DFT results

| crystal | space group | functional | result |
|---|---|---|---|
| triclinic C<sub>7</sub>H<sub>7</sub>BrN<sub>2</sub>S | P-1, #2 | r2SCAN+rVV10 | average partial charge on carbon by Bader partitioning 0.17 e; average partial charge on hydrogen by Bader partitioning 0.24 e; average partial charge on nitrogen by Bader partitioning -1.32 e; average partial charge on sulfur by Bader partitioning -0.15 e; average partial charge on bromine by Bader partitioning -0.09 e |
| FeCrN2 | I-42d | r2SCAN | V/N 11 Å^3/atom |
| trigonal BaO<sub>6</sub>SbTa | P-31c, #163 | r2SCAN + spin-orbit coupling | valence-band spin splitting 0.00 meV; coefficient α of the SOC-induced valence-band spin splitting 0.00 eV Å; SOC-induced conduction-band spin splitting 0.00 meV; spin-splitting coefficient α<sub>CB</sub> 0.00 eV Å |
| FeCoIr2 | P4/mmm | r2SCAN | mean Bader atomic volume of iron 9.2 Å3; mean Bader atomic volume of cobalt 9.7 Å3; mean Bader atomic volume of iridium 16.6 Å3 |